First-principles data

Task: estimate the ωB97M-V//r²SCAN+rVV10 result for GaMe3 adsorbed on hydroxylated monoclinic HfO2(-111), with 2.3 terminal OH and 2.3 bridging OH per nm² (non-dissociative adsorption, θ = 0.76 nm⁻²) (remark: not checked against measurements).
Answer: adsorption energy (negative if bound) -1.35 eV